Simulation summary

With SCAN, we obtain for Mn3Al3SiGe2 (Fmm2) (remark: doubtful: it includes the strain energy of another functional's geometry) a ΔE_mix vs. I4mm MnAlSi and I4mm MnAlGe of 7.018 meV/atom.
With r2SCAN meta-GGA, we obtain for a neutral Ni vacancy (next to 2 In, 6 Ni, 2 Sb and 1 Sn) in Ni6In2SnSb (Pmm2) (30-atom cell) an average outward breathing displacement of the defect's nearest neighbours of -0.069 Å and a maximum host-atom displacement of 0.234 Å.